Computed values

Within HSE06 on r2SCAN geometries, an O atom (bonded to 1 In and 2 Ga at 1.88 to 2.21 Å) in amorphous InGaZnO4 (defect-free, quenched sample 1) (remark: such values missed their lab check; a learned potential made the glass) is found to have a ¹⁷O C_Q of 5.93 MHz.

An O atom (bonded to 2 In and 1 Ga; 2.23 Å from the defect) at interstitial H (charge +1; as a hydroxyl; nearest metals Ga at 2.5 Å, Ga at 2.6 Å, In at 2.7 Å, In at 3.0 Å and In at 3.0 Å) in amorphous ternary oxide containing indium and gallium in a mole ratio of 1 to 1 was studied in DFT-r2SCAN (remark: such values missed their lab check; a learned potential made the glass), where its ¹⁷O C_Q equals 5.43 MHz and its EFG asymmetry parameter η equals 0.45.

Within LAK on r2SCAN geometries, an O atom (bonded to 2 Ga and 1 Zn; 2.53 Å from the defect) at interstitial H (charge -1; as a hydroxyl; nearest metals Ga at 2.4 Å, Ga at 2.5 Å, In at 2.6 Å, Zn at 3.0 Å and In at 3.1 Å) in amorphous phase of In-Ga-Zn-O with 5:1:3 cation stoichiometry (remark: such values missed their lab check; a learned potential made the glass; it may ionize in a larger cell; metals trap two of the electrons, and in HSE06 such forms are almost never as stable as charge +1; includes a lasting rearrangement of the glass) is found to have a ¹⁷O C_Q of 3.73 MHz.

An O atom (bonded to 1 In and 1 Ga; to 2 In and 1 Ga without the defect; 2.72 Å from the defect) at interstitial H (charge -1; as H on metal; nearest metals In at 1.7 Å, In at 2.1 Å, Zn at 2.9 Å, Ga at 3.0 Å and In at 3.1 Å) in amorphous In-Ga-Zn oxide (In:Ga:Zn = 4:2:3) was studied in LAK on r2SCAN geometries (remark: such values missed their lab check; a learned potential made the glass; usually not the lowest form at this charge), where its ¹⁷O C_Q equals 3.95 MHz.